Calculated properties

We ran RPBE on Pt at the Σ9 symmetric tilt boundary with GB plane (221) and tilt axis [1-10] in bcc Mo (one impurity atom per 0.89 nm²) (remark: only its sign in r2SCAN was checked against measurements) and found that its Rice-Wang change in the work of separation per solute atom (negative if embrittling) (solute at its most stable site on either fracture surface) is -0.13 eV.